Mg4Zr (space group #139)
functional: r²SCAN
elastic shear modulus: 33.1 GPa
elastic modulus (E): 81.4 GPa
Poisson's ratio (μ): 0.23
mass per unit volume: 2.81 g/cm3
bulk modulus B: 49.6 GPa
Ranganathan–Ostoja-Starzewski anisotropy index: 2.0

half-Heusler TiFeSb
functional: r²SCAN
elastic shear modulus: 64.7 GPa
elastic modulus (E): 160 GPa
Poisson's ratio (μ): 0.24
mass per unit volume: 6.94 g/cm3
bulk modulus B: 102 GPa
Ranganathan–Ostoja-Starzewski anisotropy index: 0.01

La2FeCrO6 (space group P21/c)
functional: r2SCAN+U
elastic shear modulus: 89.5 GPa
elastic modulus (E): 230 GPa
Poisson's ratio (μ): 0.29
mass per unit volume: 6.65 g/cm3
bulk modulus B: 179 GPa
Ranganathan–Ostoja-Starzewski anisotropy index: 0.06

Ba2PdZn (space group R3m)
functional: r2SCAN+rVV10
elastic shear modulus: 7.0 GPa
elastic modulus (E): 18.7 GPa
Poisson's ratio (μ): 0.34
mass per unit volume: 5.00 g/cm3
bulk modulus B: 18.2 GPa
Ranganathan–Ostoja-Starzewski anisotropy index: 2.5